DFT results

At the RPBE//rev-vdW-DF2 level, the reaction AlH(CH3)2* → AlH(CH3)* + CH3* on Al/Rh-terminated RhAl(110) precovered with 15.8 Rh per nm² (1.01 nm² cell) (remark: a bond is so stretched that an adsorbate may be little more than its pieces; a pose with a barely broken bond is lower; an adsorbed state may be short-lived; it may split as it lands; the barrier may be far too high, as the top wasn't joined to the reactant; no saddle, as the path falls straight to the products) shows an energy of the proposed path's top above the adsorbed reactant of 0.34 eV.
At the LAK with a full core hole on r2SCAN geometries level, an O atom (neighbours Ga at 1.80 Å (which has 4 O), In at 2.07 Å (6 O), Zn at 2.09 Å (5 O)) in amorphous mixed oxide of indium, gallium and zinc in the atomic proportions 1:4:1 (no defects, quench #7, broadening = 1 eV, energy calibrated to expt. ZnO peak) (remark: such values missed their lab check; a learned potential made the glass) shows an onset of the O K-edge absorption (where the cross-section reaches 0.25 Mb) of 531.71 eV, a centroid of the O K-edge absorption (over 528 to 548 eV) of 538.66 eV, a peak energy of the O K-edge absorption (1st of 4 peaks) of 533.4 eV, a peak energy of the O K-edge absorption (2nd of 4 peaks) of 535.9 eV, a peak energy of the O K-edge absorption (3rd of 4 peaks) of 539.7 eV and a peak energy of the O K-edge absorption (4th of 4 peaks) of 545.0 eV.